We ran DFT-r2SCAN on Ti5C4N [Immm] (+0.75% biaxial strain in the (010) plane) and found that its largest N–ligand distance in the first coordination shell is 2.187 Å and its (010) out-of-plane strain is -0.333 %.

When LaFI2 [R3m] is calculated with vdW-DF-cx, the elastic stiffness constant C13 is 7.84 GPa, the elastic stiffness constant C33 is 27.45 GPa, the elastic stiffness constant C44 is 8.07 GPa and the Poisson's ratio (Hill) is 0.265.

We ran PBEsol+DMFT on Nb2WAl [P4/mmm] and found that its max. long-lived d moment (PM state) is 0.104 μB, its max. d-shell μ_inst is 1.733 μB and its quasiparticle mass enhancement is 1.086.

We ran DFT (LDA) on Ba2ScBiPb2O9 [Cmmm] (remark: doubtful: it includes the strain energy of another functional's geometry) and found that its formation enthalpy is -2.13 eV per atom.